Crystal  Space group  System  Functional  Remark  Result
tetragonal TiNb2Al2  P4/mbm, #127  -  PBEsol  -  C33 229.1 GPa; C44 127.9 GPa; Poisson's ratio from the Hill-averaged bulk and shear moduli 0.230; longitudinal sound speed in the polycrystalline material 7.028 km s⁻¹; transverse elastic wave velocity in the polycrystal 4.162 km s⁻¹; elastic-constant Debye temperature T_D 536.9 K
tetragonal Ag2GaBO4  I-4, #82  -0.75% (001) biaxial strain  PBEsol  -  volume per atom 11.1 Å³ per atom
tetragonal Mn2C  I4/mcm, #140  -  HSE06  doubtful: it relaxed to a cell whose proportions differ from the given one's by over 8%  volume per atom 11.0 Å³ per atom
PtSSe  C2/m  +2.4% biaxial strain in the (100) plane, other dimensions held  rVV10  -  minimum optical phonon frequency ω_min at the Γ point (imaginary modes negative) 90.73 cm^-1
Mg2AgAlS4  I-42m  -  PET-OMAD-S (machine-learned potential)  -  arithmetic mean of the Voigt and Reuss shear moduli 19.96 GPa; isotropic Young's modulus in the Voigt–Reuss–Hill (VRH) scheme 54.13 GPa; C11 80.48 GPa; C12 55.24 GPa; C13 53.81 GPa; C33 76.01 GPa
tetragonal In3P2As  I-4m2, #119  -  LDA  -  volume per atom 26.0 Å³ per atom
cubic CdMnCr4Se8  F-43m, #216  -  r²SCAN  -  minimum optical phonon frequency ω_min at the Γ point (imaginary modes negative) 82.09 cm^-1
orthorhombic Ba2SrO3  Immm, #71  -  PBEsol  -  minimum optical phonon frequency ω_min at the Γ point (imaginary modes negative) 72.22 cm^-1; mean clamped-ion dielectric constant 4.185; n_∞ (orientational average) 2.046
cubic Fr2KYI6  Fm-3m, #225  -  HSE06  -  computed energy gap 4.36 eV
CaPdAl6  P4/mmm  -2.4% biaxial strain in the (001) plane, other dimensions held  r²SCAN  without LO-TO splitting  highest-frequency Γ mode without LO–TO splitting 429 cm^-1
tetragonal K2TlVSe4  I-42m, #121  P = 1 GPa  PET-OMat-S+D3(BJ) (machine-learned potential)  -  volume per atom 28.0 Å³ per atom
monoclinic Mo3S2SeTe3  Cm, #8  -  B3PW91  -  computed energy gap 1.60 eV